crystal & symmetry & system & functional & remark & result \\
\hline
Sr2CuO3 & Immm & (010) surface, 5.9 Å film & PBEsol & - & density of states within about 0.2 eV of the Fermi energy 0.338 states/eV per atom \\
TiGe2 & - & (010) film, about 11 Å thick, with Si for the outermost Ge & LDA & - & density of states within about 0.2 eV of the Fermi energy 0.536 states/eV per atom \\
PtNi & R$\bar{3}$m & (10$\bar{1}$0)-oriented surface, film 6.2 angstroms in thickness & PBEsol & - & density of states within about 0.2 eV of the Fermi energy 1.672 states/eV per atom; degree of spin polarisation around E$_F$ -53.90 %; max. atomic spin moment m$_s$ 0.845 Bohr magnetons \\
copper diselenide & Pnnm & - & optB88-vdW & - & density of states within about 0.2 eV of the Fermi energy 0.489 states/eV per atom \\
KIn2Ga2 & I4/mmm & (100) surface, 6.9 Å film & PBE & doubtful & density of states within about 0.2 eV of the Fermi energy 0.461 states/eV per atom \\
Sn$_4$Ni$_3$ & C2/m & (110)-oriented surface, film 7.8 angstroms in thickness & PBEsol & - & density of states within about 0.2 eV of the Fermi energy 0.675 states/eV per atom \\
CoNiGeSi & P21 & - & PBE & - & density of states within about 0.2 eV of the Fermi energy 0.471 states/eV per atom \\
cobalt monoboride & Pnma & (001)-oriented surface, film 7.8 angstroms in thickness & PBE & - & density of states within about 0.2 eV of the Fermi energy 0.790 states/eV per atom \\
rock-salt ZrN & Fm-3m & (001) surface, 11.5 Å film & PBE & - & density of states within about 0.2 eV of the Fermi energy 0.351 states/eV per atom \\
In3TeSeS(11-20) & P3m1 & 8.3 Å thick film & PBE & - & density of states within about 0.2 eV of the Fermi energy 0.352 states/eV per atom \\
Te & Pm-3m & (001) surface, 9.6 Å film & PBE & - & density of states within about 0.2 eV of the Fermi energy 0.689 states/eV per atom \\
NbW & - & thin film exposing the (100) face, thickness ≈ 10 Å, Ni substituted for the outermost Nb & PBE & - & density of states within about 0.2 eV of the Fermi energy 1.051 states/eV per atom \\
aluminum & - & thin film exposing the (111) face, ca. 12 Å thick & PBE & doubtful: the k-mesh, or the interpolation on it, may be too coarse & density of states within about 0.2 eV of the Fermi energy 0.472 states/eV per atom \\
CoThSi$_3$ & I4mm & (100)-oriented surface, film 6.2 angstroms in thickness & PBEsol & - & density of states within about 0.2 eV of the Fermi energy 0.590 states/eV per atom \\
delta′-Ti2N & I41/amd & (001) surface, 13.2 Å film & PBE & - & density of states within about 0.2 eV of the Fermi energy 0.577 states/eV per atom \\
MnCoAs$_2$ & Pmn2$_1$ & (100)-oriented surface, film 3.4 angstroms in thickness & LDA & - & density of states within about 0.2 eV of the Fermi energy 0.860 states/eV per atom; degree of spin polarisation around E$_F$ -9.82 %; max. atomic spin moment m$_s$ 2.577 Bohr magnetons \\
AgCo & R$\bar{3}$m & (10$\bar{1}$0)-oriented surface, film 4.7 angstroms in thickness & r2SCAN & - & density of states within about 0.2 eV of the Fermi energy 0.602 states/eV per atom; degree of spin polarisation around E$_F$ -50.65 %; max. atomic spin moment m$_s$ 2.061 Bohr magnetons \\
NiFeB$_2$ & I$\bar{4}$m2 & (100)-oriented surface, film 5.9 angstroms in thickness & PBE & - & density of states within about 0.2 eV of the Fermi energy 0.571 states/eV per atom; degree of spin polarisation around E$_F$ -27.00 %; max. atomic spin moment m$_s$ 1.703 Bohr magnetons \\
titanium monosilicide & - & thin film exposing the (100) face, thickness ≈ 11 Å, Zr substituted for the outermost Ti & LDA+SOC & doubtful & density of states within about 0.2 eV of the Fermi energy 0.604 states/eV per atom \\
awaruite (FeNi$_3$) & - & (111)-oriented surface, film 4.1 angstroms in thickness & PBE & - & density of states within about 0.2 eV of the Fermi energy 1.196 states/eV per atom; degree of spin polarisation around E$_F$ -67.77 %; max. atomic spin moment m$_s$ 2.906 Bohr magnetons \\
rutile WO2 & P42/mnm & (100) surface, 5.0 Å film & PBEsol & - & density of states within about 0.2 eV of the Fermi energy 0.551 states/eV per atom \\
ordered Zr$_{0.5}$Ti$_{0.5}$Se$_2$ & P2/m & - & LDA & - & density of states within about 0.2 eV of the Fermi energy 0.227 states/eV per atom \\
NbLuSe$_6$ & Pm & 2D sheet, thickness of 2 layers & WC & doubtful & density of states within about 0.2 eV of the Fermi energy 0.239 states/eV per atom \\
Sn$_6$Ge$_3$PbSi$_2$ & C2 & (100)-oriented surface, film 19.9 angstroms in thickness & PBE & - & density of states within about 0.2 eV of the Fermi energy 0.188 states/eV per atom \\
Cu$_2$Ni & Immm & (100)-oriented surface, film 3.7 angstroms in thickness & PBE & doubtful & density of states within about 0.2 eV of the Fermi energy 0.921 states/eV per atom \\
tetragonal hafnium dihydride & - & - & PBEsol & - & density of states within about 0.2 eV of the Fermi energy 0.169 states/eV per atom \\
magnesium stannide & P$\bar{6}$2m & (10$\bar{1}$0)-oriented surface, film 4.9 angstroms in thickness & AM05 & doubtful: the k-mesh, or the interpolation on it, may be too coarse & density of states within about 0.2 eV of the Fermi energy 0.306 states/eV per atom \\
AlCuNi$_2$ & Pmm2 & - & PBEsol & - & density of states within about 0.2 eV of the Fermi energy 0.544 states/eV per atom; Fermi velocity averaged over the Fermi surface 3.940 10⁵ m/s; modulus of rigidity (Hill average) 71.25 GPa; polycrystalline Young's modulus (Hill) 188.4 GPa; Poisson's ratio (Voigt–Reuss–Hill average) 0.322; v$_L$ (polycrystal) 5.978 km s⁻¹ \\
VSnH & P-6m2 & (11-20) surface, 4.9 Å film & revPBE & - & density of states within about 0.2 eV of the Fermi energy 0.675 states/eV per atom \\
SnTaSe$_4$ & P2/m & 2D sheet, thickness of 2 layers & rev-vdW-DF2 & - & density of states within about 0.2 eV of the Fermi energy 0.404 states/eV per atom \\
NiPdGe$_2$ & Pmn2$_1$ & (100)-oriented surface, film 5.3 angstroms in thickness & LDA & - & density of states within about 0.2 eV of the Fermi energy 0.450 states/eV per atom \\
ZrMo2S6 & Cm & sheet, 2 layers & LDA & - & density of states within about 0.2 eV of the Fermi energy 0.588 states/eV per atom \\